Calculated properties

the dissociative attachment process e + C₂F₃ → F⁻ + CF₂C in the gas phase (parent molecule: trifluorovinyl radical) was studied in ωB97M-V//ωB97X-D3(BJ) (remark: not checked against measurements), where its thermodynamic threshold (T = 0 K) equals 1.08 eV.

the gas-phase reaction e + AlCl₂(PH₃) → PH₃⁺ + AlCl₂ + 2e was studied in r²SCAN-D4//ωB97X-D3(BJ) (remark: not checked against measurements), where its thermodynamic threshold (T = 0 K) equals 10.27 eV.

the gas-phase dissociative ionization e⁻ + Rh(allyl)2 → Rh(allyl) + allyl⁺ + 2 e⁻ was studied in PBE0-D3(BJ)//ωB97X-D3(BJ) (remark: not checked against measurements), where its thermodynamic threshold (T = 0 K) equals 10.73 eV.

the gas-phase dissociative ionization e⁻ + BF3(NHMe2) → BF3⁺ + HNMe2 + 2 e⁻ was studied in ωB97M-V//ωB97X-D3(BJ) (remark: not checked against measurements; unsure, as CCSD(T) disagrees), where its thermodynamic threshold (T = 0 K) equals 16.40 eV.

Within ωB97M-V//ωB97X-D3(BJ), the gas-phase dissociative ionization e⁻ + GeCl3(O2CH) → GeCl3 + O2CH⁺ (rearranged) + 2 e⁻ (remark: not checked against measurements) is found to have a thermodynamic threshold (T = 0 K) of 11.28 eV.

the gas-phase dissociative ionization e⁻ + InCl2(OH) → InCl2⁺ + OH + 2 e⁻ was studied in r²SCAN-D4//ωB97X-D3(BJ) (remark: not checked against measurements), where its thermodynamic threshold (T = 0 K) equals 11.56 eV.

the gas-phase dissociative ionization e⁻ + TeH(SiMe3) → TeH⁺ + SiMe3 + 2 e⁻ was studied in ωB97M-V//ωB97X-D3(BJ) (remark: not checked against measurements), where its thermodynamic threshold (T = 0 K) equals 12.01 eV.

Within r²SCAN-D4//ωB97X-D3(BJ), the O-loss channel forming SCl₂⁻ in DEA to gaseous SOCl₂ (remark: not checked against measurements) is found to have a thermodynamic threshold (T = 0 K) of 2.41 eV.

the gas-phase dissociative electron attachment e⁻ + ZnEt(NCO) → ZnEt⁻ + NCO was studied in r²SCAN-D4//ωB97X-D3(BJ) (remark: not checked against measurements), where its thermodynamic threshold (T = 0 K) equals 3.72 eV.

Within ωB97M-V//ωB97X-D3(BJ), the gas-phase dissociative electron attachment e⁻ + AlMe2(CF3) → AlMe2 + CF3⁻ (remark: not checked against measurements) is found to have a thermodynamic threshold (T = 0 K) of 1.87 eV.

Within ωB97M-V//ωB97X-D3(BJ), the gas-phase ion-pair formation e⁻ + WCl3Br → WCl2Br⁺ + Cl⁻ + e⁻ (remark: not checked against measurements; a ground state's spin is unsure) is found to have a thermodynamic threshold (T = 0 K) of 8.45 eV.

Within r²SCAN-D4//ωB97X-D3(BJ), the gas-phase dissociative ionization e⁻ + GaMe2(Me-amd) → GaMe2 + Me-amd⁺ (rearranged) + 2 e⁻ (Me-amd: N,N'-dimethylacetamidinato) (remark: not checked against measurements) is found to have a thermodynamic threshold (T = 0 K) of 12.22 eV.